Simulation summary

With r²SCAN, we obtain for K2VBr6 [C2/m, #12] a theoretical band gap of 0.50 eV.